DFT results

the gas-phase dissociative ionization e⁻ + AlMe(OtBu) → AlMe + OtBu⁺ (rearranged) + 2 e⁻ was studied in CCSD(T)//ωB97X-D3(BJ) (remark: not checked against measurements), where its thermochemical threshold energy at 0 K equals 9.39 eV.
the gas-phase dissociative ionization e⁻ + MoCp2(OH) → MoCp(OH)⁺ + Cp + 2 e⁻ was studied in ωB97M-V//ωB97X-D3(BJ) (remark: not checked against measurements), where its thermochemical threshold energy at 0 K equals 9.41 eV.